DFT results

MoAg in Amm2 was studied in PBEsol, where its cell volume per atom equals 16 Å³ per atom. Mo4Cu3Pt in Fmm2 was studied in v2-sregTM, where its mean density of states in a window of roughly ±0.2 eV centred on E_F equals 0.681 states/eV per atom. Al3 Cu2 Sr1 in P6/mmm was studied in SevenNet-l3i5 (machine-learned potential) (remark: without LO-TO splitting), where its highest optical phonon frequency at Γ equals 334 1/cm. Within PET-OMat-S (machine-learned potential), Pt2CuIn in Pmmm is found to have a cell volume per atom of 16 Å³ per atom. Within PBEsol, Ge1 Pt1 W1 in P4/nmm (remark: doubtful) is found to have a Drude plasma energy ħω_p along the c axis of 2.487 eV. Within r2SCAN, MoSi2-type Au2Al in I4/mmm (-1% biaxial strain in the (001) plane) is found to have a lattice strain perpendicular to the (001) planes of 1.227 %. Ir2 V1 Zn1 in P4/mmm (at 8 GPa) was studied in PET-MAD-S 1.6 (machine-learned potential), where its wavenumber of the lowest-lying optical phonon at the Brillouin zone centre (negative if imaginary) equals 97.80 1/cm. Ag3TiRh4 in P4/mmm was studied in PET-OMAD-S (machine-learned potential), where its c44 equals 88.29 GPa, its polycrystalline Poisson's ratio ν (Hill average) equals 0.322, its v_L (polycrystal) equals 5.098 km s⁻¹, its aggregate shear-wave velocity V_S equals 2.612 km s⁻¹ and its Debye temperature from elastic wave velocities equals 355.7 K. Within r2SCAN, Al1 Co1 in P6/mmm is found to have a mean density of states in a window of roughly ±0.2 eV centred on E_F of 0.729 states/eV per atom, a near-E_F spin polarization of -48.97 % and a maximum atom-resolved spin moment of 1.442 Bohr magnetons. Hf1 Se2 in Pbca was studied in r2SCAN, where its formation enthalpy equals -1.4 eV per atom. Within LDA, La2 Mg1 Na1 in Pmm2 is found to have a cell volume per atom of 29 Å³ per atom. I4 In1 Na1 Rb2 in P2/m was studied in r2SCAN, where its cell volume per atom equals 44 Å³ per atom.